Calculated properties

According to a calculation of Eu²⁺'s light (r2SCAN+U ΔSCF and a learned potential's force constants), Li4CaO3 (R-3m) has a Eu²⁺ emission bandwidth at 300 K of 255 meV.